Simulation summary

ZnSiSe (P3m1), on the lattice of ZnGeSe
functional: LDA
density of states N(E) averaged over approximately EF ± 0.2 eV: 0.321 states/eV per atom
avg. Fermi velocity vF: 8.453 10⁵ m/s

ScNi4Zn (F-43m), -0.75% biaxial strain in the (001) plane
functional: SG4
density of states N(E) averaged over approximately EF ± 0.2 eV: 0.641 states/eV per atom

cubic Mo1 Ta1 (Fd-3m, no. 227), at the lattice parameters of WMo
functional: rev-vdW-DF2
density of states N(E) averaged over approximately EF ± 0.2 eV: 0.646 states/eV per atom
isotropic shear modulus μ (Hill approximation): 91.23 GPa
E_VRH: 247.3 GPa
C11: 444.2 GPa
C12: 205.5 GPa
C44: 76.16 GPa

trigonal Hf1 Se6 Sn1 Zr1 (P3m1, no. 156), at 1 GPa
functional: PBEsol
density of states N(E) averaged over approximately EF ± 0.2 eV: 0.404 states/eV per atom